Calculated properties

crystal; space group; system; method; remark; result
BaTiO3; P4mm; tetragonal perovskite structure, in shear on (001) along [010], other stresses relaxed; DFT (PBEsol); in r2SCAN the structure is unstable, or nearly so, even before it's strained; "shear stress based on instantaneous area at a shear strain γ of 12.2% 10.1 GPa; shear stress based on instantaneous area at a shear strain γ of 14% 10.4 GPa; shear stress based on instantaneous area at a shear strain γ of 15.8% 10.1 GPa; shear stress based on instantaneous area at a shear strain γ of 17.5% 9.06 GPa"
Au; Fm-3m; in shear on (001) along [100], other stresses relaxed; RPBE; so low a stress is rough, and there may be a later peak; "shear stress based on instantaneous area at a shear strain γ of 1.4% 0.30 GPa; shear stress based on instantaneous area at a shear strain γ of 3.5% 0.66 GPa; shear stress based on instantaneous area at a shear strain γ of 5.2% 0.83 GPa; shear stress based on instantaneous area at a shear strain γ of 6.1% 0.86 GPa; shear stress based on instantaneous area at a shear strain γ of 7% 0.85 GPa; shear stress based on instantaneous area at a shear strain γ of 10.5% 0.69 GPa"